orthorhombic Pb₄SSe₂Te [Imma, no. 74], Imma atomic arrangement with 46% mixed pairs | PET-OMAD-S (machine-learned potential) | relative energy E_rel (reference: P2/m ordering): -0.023 meV per atom
orthorhombic SrMgSn₂Se₄ [Imma, no. 74], Imma atomic arrangement with 46% mixed pairs | HSE06 hybrid DFT (remark: doubtful: it includes the strain energy of another functional's geometry) | relative energy E_rel (reference: P2/m ordering): 0.199 meV per atom
orthorhombic CaPbSn₂Te₄ [Imma, no. 74], Imma atomic arrangement with 46% mixed pairs | PET-OMAD-S (machine-learned potential) | relative energy E_rel (reference: P2/m ordering): -0.069 meV per atom
orthorhombic La₄GePTe₂ [Imma, no. 74], Imma atomic arrangement with 62% mixed pairs | r2SCAN+SOC (remark: doubtful: it includes the strain energy of another functional's geometry) | relative energy E_rel (reference: P2/m ordering): 38.92 meV per atom